Computed values

Compound & Space group & Case & Functional & Rigid decohesion energy at an opening of 0.25 Å [J/m²] & Rigid decohesion energy at an opening of 0.45 Å [J/m²] & Rigid decohesion energy at an opening of 0.65 Å [J/m²] & Rigid decohesion energy at an opening of 0.9 Å [J/m²] & Rigid decohesion energy at an opening of 1.4 Å [J/m²] & Rigid decohesion energy at an opening of 2.2 Å [J/m²] \\
\hline
Ir & Fm-3m, #225 & (111) cleavage through a layer of substitutional Os on Ir sites, 3.91 Os per nm² or 1 per 4 primitive cells of the plane, neutral cell, cut between atomic planes 2.22 Å apart & DFT (r2SCAN) & 0.592 & 1.446 & 2.302 & 3.205 & 4.358 & 5.067 \\